Within r2SCAN+rVV10 with HSE06 band edges, the antimony (0001)/lead selenide (111) interface (remark: this method failed a lab check: a barrier's change between two metals on one substrate) is found to have an E<sub>c</sub> − E<sub>F</sub> at the interface of -0.03 eV and an E<sub>F</sub> − E<sub>v</sub> at the interface of 0.18 eV.